Simulation summary

crystal	case	method	remark	standard Gibbs energy change at 25 °C [kJ/mol]
aqueous conversion of [Si(C2O4)2(OH)(H2O)]⁻ (octahedral, singlet, ligand bound by 4 carboxyl O) to [Si(C2O4)2(OH)]⁻ (trigonal bipyramidal, singlet, ligand bound by 4 carboxyl O)	balanced by liquid water; ligand, in any protonation state: oxalate	PBE0-D3(BJ)/SMD//B3LYP-D4 with no outer waters	not checked against measurements	-7.8